Computed values

## InPdHf [P6₃/mmc, No. 194]
HSE results
remark: doubtful: it includes the strain energy of another functional's geometry
E_f: -0.61 eV per atom

## SnAl₂In [Fm3̄m, No. 225]
WC results
E_f: 0.16 eV per atom

## AuKICl [R3m, No. 160]
optPBE-vdW results
remark: doubtful: it relaxed to a cell whose proportions differ from the given one's by over 8%
E_f: -1.10 eV per atom

## MoHfN₂ [Pnnm, No. 58]
OFR2 results
remark: doubtful: it includes the strain energy of another functional's geometry
E_f: -1.16 eV per atom

## RhPTe [P2₁3, No. 198]
r²SCAN results
E_f: -0.59 eV per atom

## TiCdCu₂S₂Se₂ [Fmm2, No. 42]
GGA-PBEsol results
E_f: -0.63 eV per atom

## Ru₂CaO₆ [P3̄1m, No. 162]
MACE-MPA-0 (machine-learned potential) results
E_f: -1.57 eV per atom

## Ga2Se3 [I41md]
r²SCAN+SOC results
E_f: -0.69 eV per atom
experiment: Ga2Se3 (phase not stated): formation enthalpy = -406 kJ/mol, or -0.8416 eV/atom